First-principles data

Task: estimate the EV93 result for TaNi6Sn (P4/mmm) (+1% biaxial strain in the (110) plane).
Answer: DOS near EF (about ±0.2 eV) 0.588 states/eV per atom

Q: What does LDA give for MgC2 (P6/mmm) (on the lattice of MgB2)?
A: The DOS near EF (about ±0.2 eV) is 0.432 states/eV per atom and the ⟨vF⟩ is 7.416 10⁵ m/s.

Q: What does SCAN give for VGeBi (I4mm, tetragonal)?
A: The DOS near EF (about ±0.2 eV) is 0.803 states/eV per atom and the ⟨vF⟩ is 3.881 10⁵ m/s.

Q: What does r²SCAN give for BeZnSnPbBi₄ (I-4, tetragonal)?
A: The DOS near EF (about ±0.2 eV) is 0.130 states/eV per atom.

Task: estimate the HISS result for LaOs2Al2B (P4/mmm).
Answer: DOS near EF (about ±0.2 eV) 0.264 states/eV per atom

Q: What does HSE06 give for η-Ti3N2 (R-3m)?
A: The DOS near EF (about ±0.2 eV) is 0.260 states/eV per atom.

Task: estimate the HSE03 result for ZrPtNi₄ (F-43m, cubic).
Answer: DOS near EF (about ±0.2 eV) 0.630 states/eV per atom, VRH shear modulus G 96.88 GPa, modulus of elasticity (Hill average) 252.5 GPa, elastic modulus C11 337.8 GPa, elastic modulus C12 151.7 GPa and elastic modulus C44 99.55 GPa

Q: What does TASK give for dimanganese phosphide (Mn₂P) (P4/nmm, tetragonal) (with the lattice vectors of Mn₂As)?
A: The DOS near EF (about ±0.2 eV) is 0.598 states/eV per atom, the spin polarization near EF is -40.55 % and the max. atomic spin moment ms is 4.272 μB.
Experimentally, unstrained Mn2P (hexagonal, P-62m) has an ordered moment of 0.02 μB (for Mn, 4.2 K, Mn I site).

Q: What does optB88-vdW+U give for PdFeOTe (P4/nmm) (-1.5% uniaxial strain along [110], other dimensions held)?
A: The DOS near EF (about ±0.2 eV) is 0.424 states/eV per atom, the spin polarization near EF is -0.97 % and the max. atomic spin moment ms is 3.842 μB.

Q: What does r²SCAN give for Zr₃S₄Te₂ (P-3m1, trigonal) ((0001) in-plane biaxial strain of +1%, no out-of-plane cell relaxation)?
A: The DOS near EF (about ±0.2 eV) is 0.177 states/eV per atom.

Task: estimate the rVV10 result for Hf₂TaSe₃Te₃ (P3m1, trigonal) (biaxially strained by -1.5% in the (0001) plane).
Answer: DOS near EF (about ±0.2 eV) 0.451 states/eV per atom, strain-induced change in total energy 4.124 meV/atom and ⟨σ∥⟩ (tension positive) -1.697 GPa

Task: estimate the r2SCAN+SOC result for YZrIr₂Al (I-4m2, tetragonal) (under uniaxial strain of +2.4% in the [001] direction).
Answer: DOS near EF (about ±0.2 eV) 0.609 states/eV per atom and axial stress under uniaxial loading (tensile positive) 3.321 GPa